Calculated properties

r2SCAN gives Lu substituting for Sc in Sc3RuGa3Ge2 (P31m) (1 in 9) a substitution energy of 0.03 eV.

PBEsol gives Te substituting for Sb (site 4 of 4) in In3AlSb4 (R3m) (1 in 16) (remark: doubtful) a substitution energy of -0.01 eV.

PBEsol gives a C substitutional on N in La6Sn2NO (Fm-3m, cubic) (sublattice concentration 1/4) a substitution energy of 2.74 eV.

r2SCAN+rVV10 gives a Zn substitutional on Ga (site 2 of 8) in ordered GaSe0.625S0.375 (P3m1, trigonal) (sublattice concentration 1/24) (remark: doubtful: it includes the strain energy of another functional's geometry) a substitution energy of 0.67 eV.

PBEsol predicts that a N substitutional on O (site 2 of 2) in a sheet of molybdenum(VI) dichloride dioxide (sublattice concentration 1/8) has a substitution energy of 4.54 eV.

r2SCAN predicts that an As substitutional on O (site 4 of 4) in La2ZnO4 (P-1, triclinic) (sublattice concentration 1/16) has a substitution energy of 4.24 eV.

OFR2 predicts that As substituting for Si (next to 1 Hf, 5 Si, 1 Ta and 3 V) in HfTaVSi6 (P2) (1 in 24) (remark: doubtful: it includes the strain energy of another functional's geometry) has a substitution energy of 0.21 eV.

PET-OMat-S (machine-learned potential) gives a Sn substitutional on Mg (next to 6 Mg and 8 Sc) in Mg5Sc6Al (Cmmm, orthorhombic) (sublattice concentration 1/15) a substitution energy of -1.65 eV.